{"compound": "Ti4C3Ge MAX phase", "system": "In incorporated on the Ge sublattice (In_Ge), 25% In doping", "method": "AM05", "density of states within about 0.4 eV of the Fermi energy [states/eV per atom]": 0.282}
{"compound": "rhombohedral Ga2 In2 S3 Se1", "space_group": "R3m", "system": "neutral S-site vacancy (V_S) (site 2 of 3), 32-atom host supercell", "method": "HSE06+D3(BJ)", "calculated maximum gap around the Fermi energy [eV]": 1.068, "calculated energy of the lowest unoccupied state relative to the highest occupied state [eV]": 1.068}
{"compound": "Sr2MgAu3Al4", "space_group": "C222", "system": "Pb substituting for Al (site 1 of 3), 1 in 12", "method": "r2SCAN meta-GGA", "ΔE_sub [eV]": 0.83}
{"compound": "NaN3", "space_group": "R-3m", "system": "(11-20) surface, 10.9 Å film", "method": "DFT-LDA", "remark": "doubtful: it includes the strain energy of another functional's geometry", "E_surf [J/m^2]": 0.26}
{"compound": "monoclinic La1 O1 Se2 V1", "space_group": "C2/m", "method": "PBEsol+DMFT", "largest lasting magnetic moment of any d shell in the paramagnetic regime [μ_B]": 2.258, "largest instantaneous d-shell magnetic moment [μ_B]": 2.581}
{"compound": "tetragonal dicobalt germanide", "space_group": "P4/nmm", "system": "Al incorporated on the Ge sublattice (Al_Ge), 1 of 8 replaced", "method": "r2SCAN meta-GGA", "density of states within about 0.4 eV of the Fermi energy [states/eV per atom]": 0.752, "spin polarization near the Fermi level [%]": -47.67, "net spin magnetization integrated over the cell [μ_B]": 19.43, "largest atomic spin magnetic moment [μ_B]": 1.438}
{"compound": "monoclinic Ta1 W5", "space_group": "C2/m", "system": "neutral Ta on the W site (Ta_W) (site 1 of 3), 36-atom host supercell", "method": "DFT (PBEsol)", "density of states within about 0.4 eV of the Fermi energy [states/eV per atom]": 0.394}
{"compound": "CaIrO3", "space_group": "P6322", "system": "Pt substituting for Ir, 1 in 6", "method": "AM05", "density of states within about 0.4 eV of the Fermi energy [states/eV per atom]": 0.372}
{"compound": "rhombohedral Al1 Ga3 Ni3 Pd1", "space_group": "R3", "system": "neutral Ga on the Pd site (Ga_Pd), 32-atom simulation cell, with respect to the elemental phases", "method": "r2SCAN meta-GGA", "ΔEf [eV]": 1.45}
{"compound": "(10-11)-oriented hexagonal Fe6 Ge6 Mg1 surface", "space_group": "P6/mmm", "system": "11.3 Å slab", "method": "r2SCAN meta-GGA", "net spin moment [μ_B/atom]": 1.11}
{"compound": "monoclinic potassium gold(III) chloride", "space_group": "P2_1/c", "system": "Ge incorporated on the Au sublattice (Ge_Au) (site 1 of 2), 1 of 4 replaced", "method": "DFT (PBEsol)", "calculated maximum gap around the Fermi energy [eV]": 2.082, "calculated energy of the lowest unoccupied state relative to the highest occupied state [eV]": 0.312}
{"compound": "trigonal As2 C2 Nb3 Ti1", "space_group": "P3m1", "method": "PET-MAD-S 1.6 (machine-learned potential)", "GH [GPa]": 114.5, "VRH-averaged elastic modulus E [GPa]": 283.6, "elastic constant C11 [GPa]": 301.7, "elastic constant C12 [GPa]": 99.80, "elastic constant C13 [GPa]": 127.3, "elastic constant C33 [GPa]": 313.9}